When BaCaCuN [Cmcm] is calculated with DFT-PBEsol, the volume per atom is 22 Å³ per atom. When the (100) surface plane of Sn₂MnTe₄ [No. 12] (13.5-Å-thick slab) is calculated with HSE12, the largest local magnetic moment (spin contribution) is 4.386 μB.